## ordered Mg0.2Zn0.8S0.6Te0.4 (Cm)
DFT-r2SCAN results
remark: doubtful
hole mass (harmonic mean over directions): 0.364 m_e

## Zr6RuAlC4 (P-6m2)
PET-MAD-S 1.6 (machine-learned potential) results
formation energy: -0.82 eV per atom

## CaO3 (Aea2), +1.5% biaxial strain in the (001) plane
DFT-HSE06 results
theoretical band gap: 4.63 eV

## Hg3PbSe4 (P-43m)
DFT-PBEsol results
volume: 31.3 Å³ per atom

## Cu2CdSnSSe3 (Cm)
DFT-HSE06 results
theoretical smallest direct gap: 0.812 eV
hole mass (harmonic mean over directions): 0.248 m_e

## LuCoZn (Imma)
DFT-HSE06 results
elastic Debye temperature: 231.8 K

## Hf2Zr3Rh (R-3m)
DFT-PBEsol results
lowest optical phonon at the zone centre (negative if imaginary): 42.90 cm⁻¹
resistivity from phonons at 300 K (in the basal plane): 89.50 μΩ cm
resistivity from phonons at 300 K (along c): 51.58 μΩ cm
electron-phonon coupling constant λ: 0.759
electrons' mean free path at 300 K: 2.102 nm

## Zn2SeTe (R3m), +3% biaxial strain in the (0001) plane
DFT-PBEsol results
volume: 26.1 Å³ per atom